1. defect complex of C_O and F near the interface of amorphous HfO2 on amorphous In2O3, 6.4 Å into the amorphous In2O3 from interface 1: HISS (remark: one site in one model; shallow levels aren't counted; includes a wider rearrangement of the stack; its depth differs with its charge) q for E_VBM ≤ E_F ≤ E_CBM in a-In2O3 5 e